DFT results

- L12 titanium trialuminide: HSE06 mean density of states in a window of roughly ±0.2 eV centred on EF 0.455 states/eV per atom, mean magnitude of the group velocity on the Fermi surface 6.402 10⁵ m/s
- monoclinic ordered GeSe₀.₂₅Te₀.₇₅ (Cm), (001) in-plane biaxial strain of -1.2%: SG4 calculated minimum direct energy gap 0.298 eV